Computed values

When CsPt2Sn2 [P-3m1] is calculated with r²SCAN, the mass density is 8.39 g/cc, the E_compound − E_competing phases is 198 meV/atom, the E_coh per atom is 4.06 eV/atom and the DOS at the Fermi level is 0.52 per eV per atom. We ran r²SCAN on Zr3AuO [Cmcm] and found that its enthalpy of formation is -1.45 eV/atom.